Computed values

## Pd3Ni7 (C2/m)
HSE03 results
density of states within about 0.2 eV of the Fermi level: 0.362 states/eV per atom
spin polarisation near the Fermi level: -43.60 %
largest spin moment on one atom: 1.182 μB

## Hf2Ti4AuSb (Pm)
AM05 results
density of states within about 0.2 eV of the Fermi level: 0.788 states/eV per atom

## Hf4C3O (R-3m)
r2SCAN+D3(BJ)-ATM results
density of states within about 0.2 eV of the Fermi level: 0.274 states/eV per atom

## Nb8V (I4/mmm)
r2SCAN results
density of states within about 0.2 eV of the Fermi level: 1.398 states/eV per atom